## MoO2Cl2(ads) → MoO2Cl(ads) + Cl(ads) on Mo(321) at a Si precoverage of 5.4 nm⁻², slab cell with a surface area of 1.11 nm²
RPBE//rev-vdW-DF2 results
remark: it may split as it lands; the barrier may be too high, as the path starts above the reactants' lowest state
forward barrier Ea,fwd, referenced to the adsorbed reactant: 0.47 eV

## reaction HfH(NH2)CpCl* → HfHCpCl* + NH2* on Hf/N-terminated HfN(100)
optB88-vdW//rev-vdW-DF2 results
remark: the same calculation in rev-vdW-DF2 missed its lab check
forward barrier Ea,fwd, referenced to the adsorbed reactant: 0.86 eV

## Ru(CO)5* → Ru(CO)4* + CO* on Al-terminated RuAl(100) with 3.1 CH3CH(CH2)CH3 nm⁻² preadsorbed, slab cell with a surface area of 1.61 nm²
rev-vdW-DF2 results
remark: this method missed its lab check on clean surfaces' barriers
forward barrier Ea,fwd, referenced to the adsorbed reactant: 0.88 eV
transition-state level on the energy profile, with the gas-phase reactant as zero: -0.83 eV
coverage-induced shift of the transition-state energy from its clean-surface value, both relative to the gas phase: 1.07 eV

## CH3CH2CH3* → CH3CHCH3* + H* on the Al-terminated NiAl(100) surface
RPBE//rev-vdW-DF2 results
remark: the reactant is unbound in this method, so this means little
forward barrier Ea,fwd, referenced to the adsorbed reactant: 1.21 eV

## reaction Ta(NH2)(Cp)* → TaCp(NH)* + H* on N-terminated ε-TaN(10-11)
rev-vdW-DF2 results
remark: this method missed its lab check; the barrier may be too low, as DFT didn't follow the whole path
forward barrier Ea,fwd, referenced to the adsorbed reactant: 0.45 eV

## reaction Ru(CH2CHCHCH2)(PhEt)* → Ru(cyclo[C(CH2CH2)CHCHCHCHCH])(CH2CHCHCH2)* + H* on Ru(10-15) precovered with 5.9 O per nm², 1.69 nm² cell, PhEt: ethylbenzene
rev-vdW-DF2 results
remark: this method missed its lab check on clean surfaces' barriers; the layer rearranges into a higher form than its reference, and a lower one may exist; the search may have missed a lower arrangement of the layer
forward barrier Ea,fwd, referenced to the adsorbed reactant: 0.63 eV
transition-state level on the energy profile, with the gas-phase reactant as zero: -2.32 eV

## formation of SiHCl2* and Cl* from SiHCl3* on the Co/Si-terminated CoSi(100) slab with Co preadsorbed at an areal density of 20.5 nm⁻², slab cell with a surface area of 1.17 nm²
r2SCAN+rVV10//rev-vdW-DF2 results
remark: the same calculation in rev-vdW-DF2 missed its lab check on clean surfaces' barriers; the energy of spin polarization is rev-vdW-DF2's; it may split as it lands; the slab's lower magnetic state isn't used; further bonds break past the saddle
forward barrier Ea,fwd, referenced to the adsorbed reactant: 0.16 eV

## reaction hfac* → CHC(CF3)O* + CF3CO* on Ir(100), hfac: hexafluoroacetylacetonate
optB88-vdW//rev-vdW-DF2 results
remark: the same calculation in rev-vdW-DF2 missed its lab check
forward barrier Ea,fwd, referenced to the adsorbed reactant: 0.59 eV

## surface reaction Rh(CH3C(O)CHC(CH2)O)(C2H4)2* = Rh(C2H4)2* + CH3C(O)CHC(CH2)O* at Rh(100)
RPBE//rev-vdW-DF2 results
remark: the barrier may be too low, as DFT didn't follow the whole path; the saddle is mainly another motion than the bond's breaking
forward barrier Ea,fwd, referenced to the adsorbed reactant: 0.53 eV

## reaction Co(acac)3* → Co(acac)2* + acac* on Si-terminated CoSi2(111) precovered with 5.4 Cl per nm², 1.49 nm² cell, acac: acetylacetonate
r2SCAN+rVV10//rev-vdW-DF2 results
remark: the same calculation in rev-vdW-DF2 missed its lab check on clean surfaces' barriers; the barrier may be far too high, as the path may not begin at the reactant's lowest pose; a lower path may have been missed; DFT didn't follow the whole path
forward barrier Ea,fwd, referenced to the adsorbed reactant: 0.96 eV
transition-state level on the energy profile, with the gas-phase reactant as zero: -0.11 eV

## splitting of surface-bound Ni(CH2CHCH2)2 into surface-bound Ni(CH2CHCH2)(CH2CHCH) and H on the Ni/Si-terminated (111) face of NiSi already carrying 2.6 N(CH3)2 adsorbates per square nanometer, slab cell with a surface area of 1.16 nm²
RPBE//rev-vdW-DF2 results
remark: the layer rearranges into a higher form than its reference, and a lower one may exist; the reactant is unbound in this method, so this means little
forward barrier Ea,fwd, referenced to the adsorbed reactant: 0.89 eV

## Al(C2H5)F2* → AlF2* + C2H5* on aluminum-terminated D0₂₃-phase ZrAl3(110)
rev-vdW-DF2 results
remark: this method missed its lab check
forward barrier Ea,fwd, referenced to the adsorbed reactant: 0.47 eV
transition-state level on the energy profile, with the gas-phase reactant as zero: -1.60 eV